Computed values

When the band of the torsion of OH bonded to B (mixed with the skeletal bend at B bonded to three O; the lower in wavenumber of 2 such; 2 modes per cell) at the reacting site before the step B-O-H* + Hf(NMe2)4 → B-O-Hf(NMe2)3* + HNMe2 (earlier: BCl3 binds at O-H and loses Cl as HCl, then H2O replaces the grafted group's Cl with OH, releasing HCl (twice)) on α-cristobalite SiO2(101) with 4.9 single silanols per nm² (1.6 nm² cell) is calculated with DFT (PBEsol) (remark: such values missed their lab check in r2SCAN+rVV10; less sure, as it couples to atoms that were held), the intensity-weighted band center in the harmonic approximation is 489 cm-1. When the gas-phase oxidative addition Ru(chd)(CO)2 + H2S → RuH(chd)(SH)(CO)2 (chd: 1,3-cyclohexadiene) is calculated with ωB97X-D3(BJ), the q(Ru) (Hirshfeld, reactant 1) is 0.30 e, the r(S-H) for the reacting bond of reactant 2 is 1.34 Å, the Mayer bond index for the S-H bond that reacts in the second reactant is 0.99 and the q_Hirshfeld(S) in reactant 2 is -0.13 e. When a Ge vacancy with added 2 H near the interface of pseudomorphic Si0.5Ge0.5 on Si(001) (within Si₀.₅Ge₀.₅, 3.5 Å from interface no. 1) is calculated with HSE06 hybrid DFT (remark: one site in one model; not checked against measurements), the binding energy (positive if bound) relative to 2 separate atoms of interstitial H 8.1 Å into the Si0.5Ge0.5 (Fermi level at mid-gap of Si0.5Ge0.5) is 4.22 eV and the binding energy (positive if bound) relative to 2 separate atoms of interstitial H 8.1 Å into the Si0.5Ge0.5 (Fermi level at the CBM of Si0.5Ge0.5) is 3.09 eV. We ran r2SCAN+rVV10 on a Hf atom (in Cl3Hf; bonded to 3 Cl, and to 2 O and W of the surface) of the adsorbed product of the step HfCl4 → HfCl3* + Cl* on W(110) surface with a 1/2 ML (2×1) oxygen overlayer in threefold sites (coverage 0.88 × 10¹⁴ cm⁻²) (remark: the product may have lower forms) and found that its Hf-Cl bond length (min) is 2.33 Å, its maximum Hf–Cl bond length is 2.57 Å, its closest Hf–O contact distance to the surface is 1.97 Å, its d_max(Hf–O_surf) is 2.06 Å, its interatomic distance of the Hf-W bond (adsorbate to substrate) is 3.26 Å and its z coordinate relative to the highest non-hydrogen atom of the slab without adsorbate is 1.4 Å. We ran PBEsol ΔSCF on r2SCAN+rVV10 geometries on a surface Zn atom (bonded to 4 O; 1.3 Å below the adsorbate-free surface's top heavy atom; one of 2 alike) beside intact adsorbed AlCl3 on (0001) face of wurtzite-structure ZnO after hydroxylation, carrying 5.6 OH bridges per nm² (coverage 0.92 × 10¹⁴ cm⁻²) (remark: its lab check passed, but had no case like this; the slab has an unscreened polarization field; partly dissociated, with a bond stretched by over 18%; the slab's own field lowers the top's lines by roughly 0.2 eV against the substrate's; at best metastable, as a reacted form is lower; a bond of the surface opens) and found that its Zn 2p3/2 CLS relative to the substrate component is 0.54 eV. We ran RPBE//r2SCAN+rVV10 on the etch step (*Ge)2GeBr2 + HCl(g) → (*Ge)GeBr2Cl + *GeH (HCl breaking the Ge-Ge back bond; once the site has reacted with 1 Br2) on Ge(100)-(2×1), with one Br on each dimer atom (1.28 nm² cell) (remark: not checked against measurements; includes the strain of a crowded layer; one ligand starts as a bridge to another atom) and found that its reactant adsorption energy (negative if bound) is 0.08 eV. When Ge_Al in cubic Ga₇AlAs₈ (F4̄3m) (ordered structure, atoms exchanged with the bulk elements) is calculated with rev-vdW-DF2 with HSE06 band edges (remark: not checked against measurements), the defect formation energy with EF halfway between the VBM and CBM is 1.29 eV and the ground-state defect charge for EF − EV = Eg/2 is 1 e. We ran HSE06 on r2SCAN geometries on an O atom (bonded to 2 In and 1 Ga at 1.86 to 2.09 Å) in amorphous InGaO_x (In/Ga = 2/1) (defect-free, melt-quenched sample 7) (remark: such values missed their lab check; a learned potential made the glass) and found that its ¹⁷O NMR quadrupolar coupling parameter C_Q is 5.45 MHz. When an NbOI2-type monolayer of NbOClBr (Cl and Br on alternate bridges, with the metals paired across Cl) (in a form with no polar shift, on the polar form's lattice) is calculated with r2SCAN+rVV10 (remark: not checked against measurements), the total energy with respect to the polar structure is 32.51 meV per 8-atom cell. We ran RPBE on rescaled r2SCAN geometries on sulfur trapped by the silicon vacancy in hexagonal VSi₂ (vanadium disilicide) (P6₂22) (remark: not checked against measurements) and found that its log10 of the vacancy concentration per host atom required to trap 50% of the S at 100 °C is -87.3, its log10 of the vacancy concentration per host atom required to trap 50% of the S at 400 °C is -48.7 and its log10 of the vacancy concentration per host atom required to trap 50% of the S at 800 °C is -30.8. When Au_Si in zinc-blende SiGe (an ordered alloy, charge 0, spin 1/2, about Cs symmetry, nucleus: Si with 4 Ge at 2.40 to 2.42 Å, 4.5 Å from the atom with the most spin, mean of 2 alike) is calculated with r2SCAN on HSE06 geometries (remark: not the lowest state that a search found; the ground state is unsure; sensitive to the k-mesh), the ∫(ρ↑ − ρ↓) dV over the atom's Voronoi cell is 0.011 electrons. When the band of the O-H stretch of hydrogen-bonded OH bonded to Ga and In (one mode per cell) at the reacting site before the step O-H* + O-AlMe2* → (O)2AlMe* + CH4 (earlier: AlMe3 monomer binds at O-H and loses Me as CH4) on amorphous InGaZnO4 with 6.9 OH per nm² (1.2 nm² cell) is calculated with DFT (PBEsol) (remark: not checked against measurements; one small patch, and a learned potential made the glass; rough, from few k-points), the in-plane IR intensity per cell (x + y) is 2200 km/mol. When the recoil ejection of Mo from the surface of monolayer of MoS₂ with S replaced by F at 2.9 per nm² (outward normal kick, Mo site with 3 Mo-S and 3 Mo-F bonds to the surface, 1.51 Å down from the uppermost atom, 1.40 nm² surface cell at 0 K) is calculated with PBEsol on r2SCAN geometries (remark: not checked against measurements), the frozen-geometry removal energy E_rem of neutral Mo is 10.66 eV. When Ir in place of one Pt atom 4.6 Å below the Pt(111) surface is calculated with rev-vdW-DF2, the z(Ir) − z(top atoms of clean surface) is -4.57 Å, the distance of Ir from the ideal lattice position is 0.00 Å, the distance from the iridium atom to its nearest platinum neighbor is 2.76 Å, the Bader effective charge of Ir is 0.17 e and the largest atomic displacement in the host lattice is 0.02 Å. We ran HSE06 hybrid DFT on a vacant O site near the interface of SiO₂ on the (110) surface of Si₀.₇₅Ge₀.₂₅ strained to Si (distance to interface 1 = 4.3 Å, in a-SiO₂, Si coordination number 2) (remark: one site in one model; this method missed its lab check) and found that its isotropic HFCC (29Si) of the atom with the largest spin population, charge state +1 is -1207.0 MHz. When a neutral As atom on Ge's site in clean strained Ge(001)-(2×1), ε∥ = −3.0% (1.20 nm² slab cell) is calculated with r2SCAN+rVV10 (remark: this method missed its lab check), the second-layer (first subsurface layer) segregation energy, referenced to the ninth layer, negative if favourable is -0.68 eV.